HSE06 run on ordered MgAs₀.₅P₃.₅ (space group P1) finished: density = 2.828 g/cm³, mean distance to the nearest neighbour = 2.274 Å, lattice constant a = 5.128 Å, lattice constant b = 5.193 Å, lattice constant c = 7.588 Å, mean distance from P to its 2 nearest neighbours = 2.187 Å
r2SCAN+D3(BJ) run on Hf₃Ta₂S₆Se₄ (space group Cm) finished: density = 7.025 g/cm³, mean distance to the nearest neighbour = 2.523 Å, lattice constant a = 30.86 Å, lattice constant b = 3.553 Å, lattice constant c = 6.061 Å, β of the conventional cell = 90.45 °
r²SCAN run on LaCe₃Pt₁₆In₄ (space group P4̄3m) finished: density = 15.41 g/cm³, mean distance to the nearest neighbour = 2.834 Å, lattice constant a = 7.642 Å, mean distance from Ce to its 16 nearest neighbours = 3.195 Å, mean distance from La to its 16 nearest neighbours = 3.233 Å
r²SCAN run on Ti₃Cu₄Si₄ (space group Immm) finished: density = 5.687 g/cm³, mean distance to the nearest neighbour = 2.399 Å, lattice constant a = 3.762 Å, lattice constant b = 6.324 Å, lattice constant c = 12.52 Å, mean distance from Ti to its 6 nearest neighbours = 2.717 Å
r²SCAN run on Hf3TiZn (space group Cmcm) finished: density = 10.94 g/cm³, mean distance to the nearest neighbour = 2.925 Å, lattice constant a = 4.434 Å, lattice constant b = 19.81 Å, lattice constant c = 4.483 Å, mean distance from Ti to its 12 nearest neighbours = 3.101 Å
r²SCAN run on W₂SO₅ (space group P4mm) finished: density = 5.532 g/cm³, mean distance to the nearest neighbour = 1.878 Å, lattice constant a = 5.207 Å, mean distance from O to its nearest neighbour = 1.861 Å, mean distance from S to its nearest neighbour = 2.113 Å
HSE06 run on CaSn4O9 (space group C2) finished: density = 5.190 g/cm³, mean distance to the nearest neighbour = 1.990 Å, lattice constant a = 7.741 Å, lattice constant b = 11.50 Å, lattice constant c = 5.345 Å, β of the conventional cell = 117.6 °
r²SCAN run on Cu3VSeS3 (space group R3m) finished: density = 4.330 g/cm³, mean distance to the nearest neighbour = 2.248 Å, lattice constant a = 7.750 Å, lattice constant c = 9.219 Å, mean distance from Se to its 4 nearest neighbours = 2.400 Å, mean distance from S to its 4 nearest neighbours = 2.263 Å
GGA-PBEsol run on MnRu₃Ir₂ (space group P2/m) finished: density = 15.51 g/cm³, mean distance to the nearest neighbour = 2.610 Å, lattice constant a = 4.605 Å, lattice constant b = 2.662 Å, lattice constant c = 6.484 Å, β of the conventional cell = 90.08 °
GGA-PBEsol run on BaSrTiMnSe₆ (space group P3m1) finished: density = 5.603 g/cm³, mean distance to the nearest neighbour = 2.639 Å, lattice constant a = 6.860 Å, lattice constant c = 5.829 Å, mean distance from Ba to its 12 nearest neighbours = 3.466 Å, mean distance from Sr to its 12 nearest neighbours = 3.468 Å
GGA-PBEsol run on PdFe₆ (space group C2/m) finished: density = 8.889 g/cm³, mean distance to the nearest neighbour = 2.447 Å, lattice constant a = 9.084 Å, lattice constant b = 2.854 Å, lattice constant c = 6.428 Å, β of the conventional cell = 98.26 °
r²SCAN run on Pd₃PtNi₆ (space group Pm) finished: density = 11.40 g/cm³, mean distance to the nearest neighbour = 2.494 Å, lattice constant a = 6.339 Å, lattice constant b = 2.666 Å, lattice constant c = 7.675 Å, β of the conventional cell = 103.4 °
r²SCAN run on FeCoPt₂O₆ (space group Cmmm) finished: density = 9.318 g/cm³, mean distance to the nearest neighbour = 1.945 Å, lattice constant a = 6.883 Å, lattice constant b = 9.856 Å, lattice constant c = 3.157 Å, mean distance from Co to its 4 nearest neighbours = 1.850 Å
r²SCAN run on NiPd₇Al₈ (space group R3) finished: density = 7.495 g/cm³, mean distance to the nearest neighbour = 2.523 Å, lattice constant a = 6.849 Å, lattice constant c = 16.68 Å, mean distance from Pd to its 7 nearest neighbours = 2.597 Å, mean distance from Ni to its 7 nearest neighbours = 2.539 Å
r²SCAN run on Ti₅Re₂Mo (space group Pmm2) finished: density = 9.210 g/cm³, mean distance to the nearest neighbour = 2.684 Å, lattice constant a = 3.123 Å, lattice constant b = 6.263 Å, lattice constant c = 6.523 Å, mean distance from Mo to its 8 nearest neighbours = 2.707 Å
r²SCAN run on AgPd3Zn2Si4 (space group C2) finished: density = 6.776 g/cm³, mean distance to the nearest neighbour = 2.461 Å, lattice constant a = 9.095 Å, lattice constant b = 6.942 Å, lattice constant c = 5.513 Å, β of the conventional cell = 109.3 °
GGA-PBEsol run on KMgAgSe₂ (space group P2/c) finished: density = 4.091 g/cm³, mean distance to the nearest neighbour = 2.672 Å, lattice constant a = 7.555 Å, lattice constant b = 6.030 Å, lattice constant c = 6.282 Å, β of the conventional cell = 110.9 °
GGA-PBEsol run on Cd₄La₃GdPd₈ (space group R3̄m) finished: density = 9.313 g/cm³, mean distance to the nearest neighbour = 2.790 Å, lattice constant a = 9.228 Å, lattice constant c = 13.60 Å, mean distance from La to its 14 nearest neighbours = 3.257 Å, mean distance from Gd to its 14 nearest neighbours = 3.227 Å
r²SCAN run on Zn₃CuSn₃SiP₈ (space group C2) finished: density = 4.361 g/cm³, mean distance to the nearest neighbour = 2.341 Å, lattice constant a = 7.865 Å, lattice constant b = 11.03 Å, lattice constant c = 7.827 Å, β of the conventional cell = 90.07 °
r²SCAN run on TiHf₈ (space group P6/mmm) finished: density = 12.68 g/cm³, mean distance to the nearest neighbour = 2.902 Å, lattice constant a = 8.549 Å, lattice constant c = 3.055 Å, mean distance from Hf to its 11 nearest neighbours = 3.124 Å
HSE06 run on In₃Ga₅Al₂P₆As₄ (space group C2) finished: density = 4.476 g/cm³, mean distance to the nearest neighbour = 2.430 Å, lattice constant a = 5.668 Å, lattice constant b = 28.46 Å, lattice constant c = 5.668 Å, β of the conventional cell = 90.08 °
r²SCAN run on NbMoO₅ (space group P4/nmm) finished: density = 4.554 g/cm³, mean distance from Mo to its 4 nearest neighbours = 1.795 Å
r²SCAN run on Cr6SnSi (space group Pm-3) finished: density = 7.653 g/cm³
HSE06 run on InAl₃SbAs₃ (space group P1) finished: density = 4.374 g/cm³, mean distance to the nearest neighbour = 2.505 Å, lattice constant a = 7.230 Å, lattice constant b = 8.349 Å, lattice constant c = 8.349 Å, mean distance from Sb to its 4 nearest neighbours = 2.650 Å
r²SCAN run on La₂Y₃Bi₄Sb (space group Imm2) finished: density = 7.474 g/cm³, mean distance to the nearest neighbour = 3.189 Å, lattice constant a = 4.551 Å, lattice constant b = 6.452 Å, lattice constant c = 22.73 Å, mean distance from La to its 6 nearest neighbours = 3.254 Å
r²SCAN run on Ag₂In₂Te₃S (space group C2) finished: density = 5.687 g/cm³, mean distance to the nearest neighbour = 2.632 Å, lattice constant a = 13.85 Å, lattice constant b = 6.393 Å, lattice constant c = 6.320 Å, β of the conventional cell = 116.1 °
r²SCAN run on KRb3AuBr2Cl (space group Pm) finished: density = 3.655 g/cm³, mean distance to the nearest neighbour = 3.338 Å, lattice constant a = 8.301 Å, lattice constant b = 4.787 Å, lattice constant c = 8.330 Å, β of the conventional cell = 109.3 °
r²SCAN run on AuCuGe₄P₄ (space group P2/c) finished: density = 6.002 g/cm³, mean distance to the nearest neighbour = 2.329 Å, lattice constant a = 6.529 Å, lattice constant b = 3.770 Å, lattice constant c = 16.42 Å, β of the conventional cell = 112.5 °
r²SCAN run on Ca₂LaInS₄ (space group P2/m) finished: density = 3.741 g/cm³, mean distance to the nearest neighbour = 2.876 Å, lattice constant a = 7.131 Å, lattice constant b = 4.160 Å, lattice constant c = 7.291 Å, β of the conventional cell = 108.5 °
r²SCAN run on Pt₃TiNi₂Al₉ (space group R3) finished: density = 7.006 g/cm³, mean distance to the nearest neighbour = 2.487 Å, lattice constant a = 7.315 Å, lattice constant c = 15.24 Å, mean distance from Ni to its 11 nearest neighbours = 2.648 Å, mean distance from Ti to its 11 nearest neighbours = 2.697 Å
r²SCAN run on In₈Ge₂Sb₄SeS (space group Amm2) finished: density = 5.390 g/cm³, mean distance to the nearest neighbour = 2.691 Å, lattice constant a = 8.977 Å, lattice constant b = 8.969 Å, lattice constant c = 12.72 Å, mean distance from Se to its 4 nearest neighbours = 2.786 Å
r²SCAN run on Y3LuNi16Cd4 (space group P-43m) finished: density = 9.024 g/cm³, mean distance to the nearest neighbour = 2.576 Å, lattice constant a = 6.958 Å, mean distance from Y to its 16 nearest neighbours = 2.923 Å, mean distance from Lu to its 16 nearest neighbours = 2.903 Å